DFT results

| formula | symmetry | method | remark | enthalpy of formation [eV per atom] |
|---|---|---|---|---|
| RbBiF6 | R-3 | PBEsol | - | -2.22 |
| hexagonal GaAu2Mg | P63/mmc | PBEsol | - | -0.45 |
| rhombohedral Ga8Ni6Mg | R-3 | SevenNet-l3i5 (machine-learned potential) | - | -0.41 |
| monoclinic Sn2RbKS2O | C2/m | HSE06 | - | -0.99 |
| orthorhombic ordered Hf0.5Ti1.5Ga | Pmc21 | rev-vdW-DF2 | doubtful: it includes the strain energy of another functional's geometry | -0.34 |
| orthorhombic Sr2Li4AsPH2 | Amm2 | HSE06 | - | -0.84 |
| Hf3Pd2NiGaAl2 | Amm2 | PBEsol | - | -0.72 |
| Ta2WMo | P4/mmm | BEEF-vdW | doubtful: it includes the strain energy of another functional's geometry | -0.14 |